DFT results

Compound  Space group  Functional  Energy of mixing from In5GaPSb5 and In5GaPAs5 in the Cm structure [meV/atom]
In5GaPSb4As  Cm  WC  4.923